Simulation summary

| Crystal | Space group | Case | Method | Remark | Surface energy γ [J m-2] |
|---|---|---|---|---|---|
| CoAu3Cu2Sn6 | C2/m | (100) surface, 13.0 Å film | HSE06 | doubtful: it includes the strain energy of another functional's geometry | 0.88 |
| Ir7Rh3 | C2/m | (010) surface, 3.8 Å film | PET-OMat-S (machine-learned potential) | - | 2.67 |
| (100) V9Ir surface | C2/m, No. 12 | 12.0 Å thick film | r2SCAN | doubtful: it includes the strain energy of another functional's geometry | 3.42 |
| TaNb2Ge6 | C222 | (001) surface, 6.7 Å film | r2SCAN+D3(BJ) | doubtful: it includes the strain energy of another functional's geometry | 2.24 |
| (100) Pt2Ni2Cu5Al surface | C2, No. 5 | 4.2 Å thick film | PBEsol | - | 1.76 |
| (100) Ta2Ru5As surface | Pbam, No. 55 | 10.8 Å thick film | r2SCAN+D3(BJ)-ATM | - | 2.98 |
| Sr2Pd2Ga | C2/c | (100) surface, 9.8 Å film | r2SCAN+SOC | doubtful: it includes the strain energy of another functional's geometry | 0.71 |
| Co7Cu | Imm2 | (100) surface, 6.1 Å film | r2SCAN | - | 2.42 |
| cadmium diarsenide (CdAs2) | P41212, No. 92 | (001) surface plane, 20.6 Å thick film | PET-OMAD-S (machine-learned potential) | - | 0.32 |
| (010) Sr2HfPbO6 surface | P21/c, No. 14 | 8.8 Å thick film | SevenNet-0+D3(BJ) (machine-learned potential) | - | 1.25 |
| (11-20) Rb2LiRhH6 surface | P-3m1, No. 164 | 5.9 Å thick film | PET-OMat-S (machine-learned potential) | - | 0.26 |
| (101) Fe4CoSi surface | P4/mmm, No. 123 | 10.6 Å thick film | MACE-MPA-0 (machine-learned potential) | - | 2.63 |